DFT results

Compound; Space group; Case; Theory; Remark; Result
ordered W₀.₅Mo₀.₅Ge₀.₇₅Si₁.₂₅; Amm2; substitutional Sn impurity at the W site (SnW) (next to 3 Ge and 7 Si), Sn doping level: 25%; r²SCAN; -; DOS within ~0.4 eV of EF 0.335 states/eV per atom
MnFeCo₃Ni₃; P4̄m2; substitutional Cu impurity at the Co site (CuCo) (next to 4 Co, 4 Fe and 4 Ni), Cu doping level: 16.7%; AM05; -; "DOS within ~0.4 eV of EF 1.156 states/eV per atom; spin polarization around the Fermi energy -9.44 %; total magnetization of the cell 21.23 μ_B; largest local magnetic moment (spin contribution) 2.719 μ_B"
ordered Hf₀.₅Ti₀.₅Te₂; P3̄m1; neutral interstitial H (Hᵢ), 24 atoms/cell; LDA; -; DOS within ~0.4 eV of EF 0.434 states/eV per atom
Ti₂TaRuAl₈; Amm2; neutral missing Al atom (VAl) (next to 6 Al, 2 Ru, 1 Ta and 3 Ti), 36 atoms/cell; r²SCAN; -; DOS within ~0.4 eV of EF 0.471 states/eV per atom
TaWN₂; P6̄m2; substitutional O impurity at the N site (ON), O doping level: 12.5%; r²SCAN; -; DOS within ~0.4 eV of EF 0.356 states/eV per atom
Ti2CN; R-3m; O substituting for N, 1 in 7; GGA-PBE; -; DOS within ~0.4 eV of EF 0.324 states/eV per atom
GaBPAs; R3m; -; MS2; -; DOS within ~0.4 eV of EF 0.035 states/eV per atom
ordered HfSe₁.₅Te₀.₅; P3m1; substitutional S impurity at the Se site (SSe) (site 1 of 3), 1/12 substitution; PBE+D3(BJ); -; DOS within ~0.4 eV of EF 0.402 states/eV per atom
ordered Ta₀.₅Nb₀.₅As₀.₅P₀.₅; Imm2; -; GGA-PBEsol; -; DOS within ~0.4 eV of EF 0.218 states/eV per atom
C15 MgZn₂; Fd3̄m; substitutional Hf impurity at the Mg site (HfMg), 1/8 substitution; SCAN; -; DOS within ~0.4 eV of EF 0.294 states/eV per atom
B1 InP; -; -; GGA-PBEsol; doubtful; DOS within ~0.4 eV of EF 0.493 states/eV per atom
MnFe2Pd4Ni5; Pmm2; Co substituting for Ni (next to 4 Fe, 4 Ni and 4 Pd), 10% Co; GGA-PBEsol; -; "DOS within ~0.4 eV of EF 0.842 states/eV per atom; spin polarization around the Fermi energy -39.07 %; total magnetization of the cell 28.98 μ_B; largest local magnetic moment (spin contribution) 3.396 μ_B"
Ge₃C; P6̄m2; -; GGA-PBE; -; DOS within ~0.4 eV of EF 0.167 states/eV per atom
CSi7; P-4m2; neutral C vacancy, 32-atom cell; GFN1-xTB (tight binding); -; DOS within ~0.4 eV of EF 0.173 states/eV per atom
PbCdSeS; I4̄m2; -; r²SCAN; -; DOS within ~0.4 eV of EF 0.119 states/eV per atom
TaNb3AsP3; Pmm2; S substituting for P (next to 6 Nb), 8.33% S; r²SCAN; doubtful: the average over energy may be far from the value at the Fermi level itself, and can even change the other way; DOS within ~0.4 eV of EF 0.228 states/eV per atom
ordered Ta₀.₂₅Nb₀.₇₅O₂; Pmmm; -; GGA-PBEsol; -; DOS within ~0.4 eV of EF 0.465 states/eV per atom
TiPtPd₂Si₄; Pm; neutral Pd-on-Ti antisite defect (PdTi), 32 atoms/cell; LDA; -; DOS within ~0.4 eV of EF 0.380 states/eV per atom
CoAl₃; P4/mmm; -; GGA-PBEsol; -; DOS within ~0.4 eV of EF 0.475 states/eV per atom
TiHfCN; R3m; neutral Ti vacancy, 28-atom cell; AM05; -; DOS within ~0.4 eV of EF 0.206 states/eV per atom
HfTaTe₄; P2/m; substitutional Sb impurity at the Te site (SbTe) (next to 2 Hf and 1 Ta), 1/16 substitution; rev-vdW-DF2; -; DOS within ~0.4 eV of EF 0.485 states/eV per atom
ScTi₃N₄; Cmmm; substitutional C impurity at the N site (CN) (next to 1 Sc and 5 Ti), C doping level: 12.5%; GGA-PBEsol; -; DOS within ~0.4 eV of EF 0.336 states/eV per atom
CuSnO₂; P4/nmm; -; GGA-PBE; -; DOS within ~0.4 eV of EF 0.327 states/eV per atom
WAl₁₂; Im3̄; -; GGA-PBE; -; DOS within ~0.4 eV of EF 0.324 states/eV per atom